DFT results

## h-BN-like AlN with 41.7% Sc substitution on the cation sublattice, layers constrained to be planar, film constrained in plane to the (0001) net of the wurtzite phase, equibiaxial strain -1%, alloy modeled by one Al28Sc20N48 SQS
DFT-r2SCAN results
remark: the same calculation in HSE06 missed its lab check
computed energy gap (counting any defect levels): 1.58 eV

## tetragonal (P42/nmc) HfO2:Sc with Sc at a cation-site fraction of 12.5% and compensating V_O at an O-site fraction of 3.12%, epitaxially strained to the (111) plane of the polar phase at -2% biaxial strain, in its own lowest-energy orientation, single Hf28Sc4O62 SQS
DFT (LDA) results
remark: not checked against measurements; the tetragonal cell is distorted, and is tetragonal only on average
computed energy gap (counting any defect levels): 4.23 eV

## polar orthorhombic (Pca21) ZrO2 with Sc on 6.25% of the cation sites and Ta on 6.25% of the cation sites, stress-free, one quasi-random Zr28Sc2Ta2O64 cell, uniform polarization reversal with the polar and spacer layers swapping roles
HSE06 on r2SCAN+rVV10 geometries results
remark: another path to the same state is lower
computed energy gap (at the transition state): 5.80 eV

## polar orthorhombic (space group No. 29) Hf0.5Zr0.5O2 with Ca on 3.12% of cation sites, compensating V_O on 1.56% and uncompensated V_O on 1.56% of O sites, σ = 0, one Zr16Hf15CaO62 SQS supercell, coherent polarization reversal with polar/spacer layer exchange
HSE06 on r2SCAN+rVV10 geometries results
computed energy gap (at the transition state): 2.10 eV

## h-BN-like AlN with 16.7% B substitution on the cation sublattice, layers constrained to be planar, film constrained in plane to the (0001) net of the wurtzite phase, equibiaxial strain +1%, alloy modeled by one Al40B8N48 SQS
HSE06 on r2SCAN+rVV10 geometries results
remark: this method missed its lab check
computed energy gap (counting any defect levels): 4.37 eV

## Sc-substituted polar orthorhombic ZrO2 with Sc on 6.25% of cation sites and 1.56% of the O sites vacant to compensate it, epitaxially strained to the (111) plane of the polar phase at -1% biaxial strain, in its own lowest-energy orientation, single Zr30Sc2O63 SQS
HSE06 on r2SCAN+rVV10 geometries results
remark: not checked against measurements
computed energy gap (counting any defect levels): 4.91 eV

## sphalerite-structure Ga0.75Sc0.25N:Lu (16.7 at.% of cations), 0 GPa, Ga28Sc12Lu8N48 quasirandom supercell, single configuration
DFT (LDA) results
remark: the same calculation in HSE06 missed its lab check
computed energy gap (counting any defect levels): 2.42 eV

## 5-monolayer-thick WSe2 film stacked AbA/BcB/AbA/BaB/AcA from bottom to top, stacking sequence read from the bottom up, capital letters denote anions
HSE06 on r2SCAN+rVV10 geometries results
remark: not checked against measurements
computed energy gap: 1.63 eV

## Zr-substituted perovskite SrTiO3 (1 Zr on Ti sites per 4 formula units), (110) epilayer with 0% biaxial strain, sp. gr. P1
HSE06 on r2SCAN+rVV10 geometries results
remark: not checked against measurements; for one orientation of the dopants
computed energy gap: 3.85 eV

## Mg-Ta co-doped wurtzite AlN with 16.7% Mg and 8.33% Ta on the cation sites, 0 GPa, Al36Mg8Ta4N48 quasirandom supercell, single configuration
DFT-HSE06 results
remark: this method missed its lab check
computed energy gap (counting any defect levels): 3.25 eV

## halite-type AlN with scandium replacing 16.7% of the host cations, 0 GPa, Al40Sc8N48 quasirandom supercell, single configuration
HSE06 on r2SCAN+rVV10 geometries results
remark: this method missed its lab check
computed energy gap (counting any defect levels): 3.45 eV

## monoclinic (P21/c) ZrO2 with Ge on 6.25% of the cation sites, clamped to the polar phase's (001) plane at -1% biaxial strain, in its own lowest orientation, one quasi-random Zr30Ge2O64 cell
HSE06 on r2SCAN+rVV10 geometries results
remark: not checked against measurements
computed energy gap (counting any defect levels): 4.98 eV

## layered hexagonal (held flat) AlN with compensating vacancies on 2.08% of the cation sites and compensating vacancies on 2.08% of the N sites, Al47N47 supercell, zero stress
DFT-r2SCAN results
remark: the same calculation in HSE06 missed its lab check
computed energy gap (counting any defect levels): 1.84 eV

## perovskite SrTiO3, (111) film at +3% biaxial strain, space group Cc
HSE06 on r2SCAN+rVV10 geometries results
remark: not checked against measurements
computed energy gap: 3.69 eV

## (100) TiO2/SiO2 SL (anatase), periodic 1/1 stack of cation planes, vanishing stress tensor, sp. gr. P21/m
DD-PBE0 on r2SCAN+rVV10 geometries results
remark: not checked against measurements
computed energy gap: 4.15 eV

## α-PbO2-type polymorph of TiO2 with 2 Sc-for-Ti and 2 Cl-for-O substitutions in 8 f.u., energetically most favorable arrangement found, stress-free cell (P-1)
HSE06 on r2SCAN+rVV10 geometries results
remark: not checked against measurements; the α-PbO2-type cell is partly reconstructed; the α-PbO2-type cell's phonons weren't tested
computed energy gap: 4.17 eV

## Mg-substituted polar orthorhombic ZrO2 with Mg on 3.12% of cation sites and 1.56% of the O sites vacant to compensate it, Zr31MgO63 SQS (one configuration), (111) film strained biaxially by 0%, collective polarization reversal, anions crossing the cation planes, Pbcm-mediated
HSE06 on r2SCAN+rVV10 geometries results
computed energy gap (at the transition state): 4.91 eV

## zinc blende Zn0.67Mg0.33O with Na on 4.17% of the cation sites and compensating vacancies on 2.08% of the O sites, stress-free, one quasi-random Zn30Mg16Na2O47 cell
HSE06 on r2SCAN+rVV10 geometries results
remark: this method missed its lab check
computed energy gap (counting any defect levels): 2.91 eV

## (111)-stacked superlattice of perovskite-structured SrTiO3 and BaTiO3, periodic 1/3 stack of cation planes, vanishing stress tensor, sp. gr. R3m
HSE06 on r2SCAN+rVV10 geometries results
remark: not checked against measurements
computed energy gap: 3.74 eV

## Al-substituted polar orthorhombic ZrO2 with Al on 6.25% of cation sites and 1.56% of the O sites vacant to compensate it, (001) film, in-plane biaxial strain -2%, a single quasi-random Zr30Al2O63 configuration
DFT (LDA) results
remark: not checked against measurements
computed energy gap (counting any defect levels): 3.60 eV

## GaN (wurtzite), Sc content 33.3% of cation sites, (0001) film, in-plane biaxial strain +2%, a single quasi-random Ga32Sc16N48 configuration
HSE06 on r2SCAN+rVV10 geometries results
remark: this method missed its lab check
computed energy gap (counting any defect levels): 3.42 eV

## polar orthorhombic (Pca21) ZrO2 with Y on 12.5% of the cation sites and W on 6.25% of the cation sites, 0 GPa, Zr26Y4W2O64 quasirandom supercell, single configuration
DFT-HSE06 results
remark: not checked against measurements
computed energy gap (counting any defect levels): 4.01 eV

## polar orthorhombic (Pca21) Hf0.5Zr0.5O2 with Ba on 6.25% of the cation sites and compensating vacancies on 3.12% of the O sites, (111) film at +2% biaxial strain, one quasi-random Hf15Zr15Ba2O62 cell
HSE06 on r2SCAN+rVV10 geometries results
remark: not checked against measurements; the polar phase is strongly distorted
computed energy gap (counting any defect levels): 5.27 eV

## polar orthorhombic (Pca21) HfO2 with Ce on 12.5% of the cation sites, (001) film at +2% biaxial strain, one quasi-random Hf28Ce4O64 cell
HSE06 on r2SCAN+rVV10 geometries results
remark: not checked against measurements
computed energy gap (counting any defect levels): 3.74 eV

## wurtzite Al0.75Sc0.25N with B on 2.08% of the cation sites, stress-free, one quasi-random Al35Sc12BN48 cell
r2SCAN+rVV10 results
remark: the same calculation in HSE06 missed its lab check
computed energy gap (counting any defect levels): 3.79 eV

## an α-In2Se3-type monolayer of In2S3, at +1% biaxial strain, relaxed from a polar start, fourfold metal below and sixfold above
HSE06 on r2SCAN+rVV10 geometries results
remark: not checked against measurements
computed energy gap: 2.03 eV

## GaN (wurtzite), Sc content 12.5% of cation sites, 0 GPa, Ga42Sc6N48 quasirandom supercell, single configuration
DFT (LDA) results
remark: the same calculation in HSE06 missed its lab check
computed energy gap (counting any defect levels): 2.40 eV

## wurtzite Al0.75Sc0.25N with Y on 16.7% of the cation sites, (0001) film at -3% biaxial strain, one quasi-random Al28Sc12Y8N48 cell, lowest unconstrained path found for polarization reversal in 48 formula units
HSE06 on r2SCAN+rVV10 geometries results
computed energy gap (at the transition state): 3.93 eV

## sphalerite-structure Ga0.75Sc0.25N:Gd (12.5 at.% of cations), 0 GPa, Ga30Sc12Gd6N48 quasirandom supercell, single configuration
DFT-PBEsol results
remark: the same calculation in HSE06 missed its lab check; 4f levels left out
computed energy gap (counting any defect levels): 2.02 eV

## Ab Bc-stacked BN bilayer at 0° twist, εxx = εyy = -2%, atomic planes listed from the bottom, A/B/C for anions and a/b/c for cations
HSE06 on r2SCAN+rVV10 geometries results
remark: not checked against measurements; the conduction edge is a shallow state that may depend on the vacuum's width
computed energy gap: 5.69 eV

## 8-formula-unit anatase TiO2 supercell with 4 Sn substituted for Ti, single SQS, zero stress, space group P2221
HSE06 on r2SCAN+rVV10 geometries results
remark: not checked against measurements
computed energy gap: 3.85 eV

## Ga-doped m-Hf0.5Zr0.5O2 (P21/c), 12.5 cat% Ga, with 3.12% compensating O vacancies, epitaxially strained to the (111) plane of the polar phase at -2% biaxial strain, in its own lowest-energy orientation, single Hf14Zr14Ga4O62 SQS
HSE06 on r2SCAN+rVV10 geometries results
remark: not checked against measurements; the monoclinic phase is strongly distorted
computed energy gap (counting any defect levels): 5.30 eV